Simulation summary

crystal	symmetry	system	theory	remark	result
Cu$_{8}$P	I4/mmm, tetragonal	-	PBEsol	-	DOS near E$_{F}$ (about ±0.2 eV) 0.323 states/eV per atom
Pu	Fddd	(110) surface, 10.3 Å film	PBEsol	-	DOS near E$_{F}$ (about ±0.2 eV) 2.447 states/eV per atom
NiAuIn$_{2}$	P$\bar{3}$m1, trigonal	-	HSE06	-	DOS near E$_{F}$ (about ±0.2 eV) 0.329 states/eV per atom; Fermi velocity averaged over the Fermi surface 11.17 10⁵ m/s
RhPtCu$_{2}$	R3m, rhombohedral	-	r²SCAN	-	DOS near E$_{F}$ (about ±0.2 eV) 1.067 states/eV per atom; Fermi velocity averaged over the Fermi surface 3.050 10⁵ m/s
Fe2Pd8Al	C2/m	(100) surface, 13.2 Å film	GAM	-	DOS near E$_{F}$ (about ±0.2 eV) 0.690 states/eV per atom; spin polarisation near the Fermi level -58.62 %; largest single-site spin moment (m$_{max}$) 3.447 Bohr magnetons
ordered MoP$_{1.5}$As$_{0.5}$ (010) surface	Cm, monoclinic	film thickness 9.4 Å	r2SCAN+SOC	-	DOS near E$_{F}$ (about ±0.2 eV) 0.644 states/eV per atom
Fe$_{2}$Co$_{5}$Ge (100) surface	Pbam, orthorhombic	film thickness 7.3 Å	PBEsol	-	DOS near E$_{F}$ (about ±0.2 eV) 0.984 states/eV per atom; spin polarisation near the Fermi level -38.77 %; largest single-site spin moment (m$_{max}$) 2.917 Bohr magnetons
ZrNb$_{2}$Te$_{6}$	C2/m, monoclinic	-	r2SCAN+D3(BJ)	-	DOS near E$_{F}$ (about ±0.2 eV) 0.507 states/eV per atom
MgNi$_{2}$Ga (110) surface	P4/mmm, tetragonal	film thickness 6.2 Å	r²SCAN	doubtful	DOS near E$_{F}$ (about ±0.2 eV) 0.695 states/eV per atom
InSnSe3	P-1	(001) surface, 21.6 Å film	PBEsol	-	DOS near E$_{F}$ (about ±0.2 eV) 0.233 states/eV per atom
MoNi$_{8}$ (100) surface	I4/mmm, tetragonal	film thickness 3.7 Å	PBEsol+SOC	-	DOS near E$_{F}$ (about ±0.2 eV) 1.609 states/eV per atom; largest single-site spin moment (m$_{max}$) 0.639 Bohr magnetons; maximum magnitude of the site-projected orbital moment 0.069 Bohr magnetons
CrFe$_{5}$Al$_{4}$ (110) surface	P4/mmm, tetragonal	film thickness 8.0 Å	r²SCAN	doubtful	DOS near E$_{F}$ (about ±0.2 eV) 0.539 states/eV per atom; spin polarisation near the Fermi level -33.52 %; largest single-site spin moment (m$_{max}$) 3.748 Bohr magnetons
Zr$_{6}$PdSe$_{2}$	-	slab model of the (10$\bar{1}$0) surface, slab thickness of about 13 Å, indexed in the ordered cell, Zr atoms nearest the surface replaced with Sn	r²SCAN	-	DOS near E$_{F}$ (about ±0.2 eV) 0.528 states/eV per atom
NbNi$_{4}$Al$_{5}$	P4/mmm, tetragonal	-	r²SCAN	-	DOS near E$_{F}$ (about ±0.2 eV) 0.378 states/eV per atom
Mg$_{4}$Rh$_{2}$PtAu (10$\bar{1}$0) surface	R$\bar{3}$m, rhombohedral	film thickness 5.1 Å	r2SCAN+SOC	-	DOS near E$_{F}$ (about ±0.2 eV) 0.510 states/eV per atom
Ag7Cu3	P4mm	(110) surface, 6.0 Å film	r²SCAN	doubtful	DOS near E$_{F}$ (about ±0.2 eV) 0.286 states/eV per atom